Calculated properties

Cs3Tl(SeO3)2 (space group P-3m1, No. 164)
functional: r2SCAN shifted to the HSE06 gap
optical absorption edge at 1 μm⁻¹ (direct transitions only): 4.04 eV
calculated absorption edge offset above E_g: 0.02 eV
optical absorption edge at 10 μm⁻¹ (direct transitions only): 4.65 eV
optical absorption coefficient for vertical transitions at a wavelength of 589 nm: 0.00 per μm
ideal solar cell efficiency for a 0.5 μm thick absorber with direct absorption only: 0.0 %

intermetallic Sc5Mg2Hf (space group I4/mmm, No. 139)
functional: r2SCAN meta-GGA
spectral extent of optical hyperbolicity: 0.00 eV
⟨ε_2^inter⟩ (800–2500 nm): 38

intermetallic TiPt5Ga (space group P4/mmm, No. 123)
functional: r2SCAN meta-GGA
formation energy from the elements: -0.80 eV per atom

AgTe2F9 (space group P-1, No. 2)
functional: r2SCAN meta-GGA
energy separation between the two highest valence bands: 0.00 eV

TaNiRhPt (space group I-4m2)
functional: r2SCAN meta-GGA
minimum Ni–Rh interatomic distance: 2.71 Å
minimum Ta–Pt interatomic distance: 2.71 Å
minimum Ta–Rh interatomic distance: 2.71 Å

barium cobalt iridium arsenide BaCoIrAs2 (space group I-4m2, No. 119)
functional: r2SCAN meta-GGA
average QTAIM charge of Ba: 1.32 e
average QTAIM charge of Co: 0.27 e
average QTAIM charge of Ir: -0.64 e
average QTAIM charge of As: -0.48 e

silver indium gallium selenide Ag2InGaSe4 (space group I-4, No. 82)
functional: r2SCAN+rVV10
zz component of the In electric-field-gradient tensor in its principal axis system: -0.78 ×10²¹ V/m²
η of the EFG at In: 0.00
absolute value of eQV_zz/h at the indium nucleus: 14.5 MHz
position of the highest-frequency peak in the indium NQR spectrum: 2.42 MHz
zz component of the Ga electric-field-gradient tensor in its principal axis system: 0.28 ×10²¹ V/m²
η of the EFG at Ga: 0.00

SbTeSe4 (space group P2/m, No. 10)
functional: r2SCAN+rVV10
K_0: 34 GPa

intermetallic NbVCo (space group Amm2, No. 38)
functional: r2SCAN meta-GGA
magnetization M: 0.00 μ_B/atom

GdHg (space group Pm-3m)
functional: r2SCAN meta-GGA
volume-normalised absorption cross-section of a small spherical particle in water over 400–700 nm: 22 μm²/μm³
volume-normalised absorption cross-section of a small spherical particle in water over 700–1350 nm: 5.7 μm²/μm³

intermetallic BaPd2In5 (space group Immm, No. 71)
functional: r2SCAN meta-GGA
spectral extent of optical hyperbolicity: 0.00 eV
⟨ε_2^inter⟩ (800–2500 nm): 44

intermetallic Ti2RhAu (space group P4/mmm, No. 123)
functional: r2SCAN meta-GGA
real permittivity ε′ at 633 nm: -4.6
imaginary part of the relative permittivity at 633 nm: 16

Cu2Au8Sn (space group C2/m)
functional: r2SCAN meta-GGA
colour parameter L*: 84
color coordinate a*: 5
CIELAB b* (+ yellow, − blue): 7
CIE 1976 a,b chroma: 9

lithium nickel cobalt oxide Li5Ni5Co2O12 (space group C2, No. 5)
functional: r2SCAN+U
formation energy from the elements: -1.49 eV per atom

intermetallic Pd3Pt7 (space group C2/m, No. 12)
functional: r2SCAN meta-GGA
average QTAIM charge of Pd: 0.17 e
average QTAIM charge of Pt: -0.07 e

Li2Ag2MgCl6 (space group C2/m)
functional: HSE06 hybrid DFT
calculated minimum direct band gap: 4.81 eV
calculated E_g (with SOC): 4.46 eV

intermetallic Mg3In2Sn4 (space group C2/m, No. 12)
functional: r2SCAN meta-GGA
formation energy from the elements: 0.00 eV per atom

bismuth nickel oxide Bi12NiO20 (space group C2, No. 5)
functional: r2SCAN+U
average volume of bismuth atoms by Bader partitioning: 19.7 Å^3
average volume of nickel atoms by Bader partitioning: 9.2 Å^3
average volume of oxygen atoms by Bader partitioning: 14.1 Å^3

intermetallic Sc8Ga2Sn (space group C2/m, No. 12)
functional: r2SCAN meta-GGA
number of 5s electrons per tin atom in filled states: 1.4
centroid of the occupied Sn 5s PDOS (E_F = 0): -7.86 eV
number of 5p electrons per tin atom in filled states: 3.4
centroid of the occupied Sn 5p PDOS (E_F = 0): -2.59 eV

intermetallic Ca3MgPt8 (space group R3m, No. 160)
functional: r2SCAN meta-GGA
average volume of calcium atoms by Bader partitioning: 12.6 Å^3
average volume of magnesium atoms by Bader partitioning: 6.9 Å^3
average volume of platinum atoms by Bader partitioning: 21.8 Å^3

intermetallic La3NiPd (space group P21/m, No. 11)
functional: r2SCAN meta-GGA
ρλ product along the least favorable axis: 34.7 ×10⁻¹⁶ Ω m²

titanium nickel germanide TiNi9Ge2 (space group P4/mmm, No. 123)
functional: r2SCAN meta-GGA
unscreened plasma frequency: 2.05 eV
√⟨v_F²⟩: 1.94 ×10⁵ m/s
figure of merit ρ_0λ: 26.7 ×10⁻¹⁶ Ω m²
minimum plasma frequency: 1.99 eV
maximum Drude plasma frequency: 2.08 eV
resistivity × MFP along the best axis: 26.2 ×10⁻¹⁶ Ω m²

Cs2Y7CBr18 (space group R-3)
functional: r2SCAN+rVV10
formation energy from the elements: -2.03 eV per atom

intermetallic SrEuTl2 (space group P4/mmm, No. 123)
functional: r2SCAN meta-GGA
abs(m_spin) on Eu (SOC): 6.88 Bohr magnetons

hafnium nickel germanide HfNiGe2 (space group P4/nmm, No. 129)
functional: r2SCAN meta-GGA
intensity reflection coefficient at 450 nm: 49 %
intensity reflection coefficient at 550 nm: 56 %
intensity reflection coefficient at 633 nm: 58 %
intensity reflection coefficient at 650 nm: 59 %

hafnium titanium boride Hf2TiB2 (space group Immm, No. 71)
functional: r2SCAN meta-GGA
volume-normalised absorption cross-section of a small spherical particle in water over 400–700 nm: 15 μm²/μm³
volume-normalised absorption cross-section of a small spherical particle in water over 700–1350 nm: 4.4 μm²/μm³

intermetallic ScTi2Ru3 (space group P4/mmm, No. 123)
functional: r2SCAN meta-GGA
⟨ε_2^inter⟩ (800–2500 nm): 13

intermetallic Pt2ZnIn2 (space group P-3m1, No. 164)
functional: r2SCAN meta-GGA
zz component of the Zn electric-field-gradient tensor in its principal axis system: 7.11 ×10²¹ V/m²
η of the EFG at Zn: 0.00
absolute value of eQV_zz/h at the zinc nucleus: 21.0 MHz
position of the highest-frequency peak in the zinc NQR spectrum: 6.29 MHz
zz component of the In electric-field-gradient tensor in its principal axis system: -10.6 ×10²¹ V/m²
η of the EFG at In: 0.00

intermetallic TiHg (space group P4/mmm, No. 123)
functional: r2SCAN meta-GGA
unscreened free-carrier plasma energy ħω_p: 4.37 eV
minimum unscreened plasma energy over polarizations: 3.44 eV
lowest plasmon excitation energy: 12.78 eV
solar-weighted absorptance of an optically thick sample: 47 %
T_vis of a 10 nm film: 26 %
spectral extent of optical hyperbolicity: 0.00 eV

lead selenide Pb6Se5 (space group C2/m, No. 12)
functional: r2SCAN+rVV10
colour parameter L*: 75
color coordinate a*: 0.00
CIELAB b* (+ yellow, − blue): -6
CIE 1976 a,b chroma: 6

yttrium gold silicide YAu2Si (space group Pnma, No. 62)
functional: r2SCAN meta-GGA
number of 4d electrons per yttrium atom in filled states: 2.2
centroid of the occupied Y 4d PDOS (E_F = 0): -3.05 eV
number of 5d electrons per gold atom in filled states: 9.6
centroid of the occupied Au 5d PDOS (E_F = 0): -5.29 eV
number of 3p electrons per silicon atom in filled states: 3.2
centroid of the occupied Si 3p PDOS (E_F = 0): -3.66 eV

C7H5N5 (space group P21/m, No. 11)
functional: r2SCAN+rVV10
effective electron mass at 15° to the a* axis: 3.4 m_e
effective mass of electrons at an angle of 15° to the crystallographic c axis: 11 m_e
electron effective mass along [010]: 17 m_e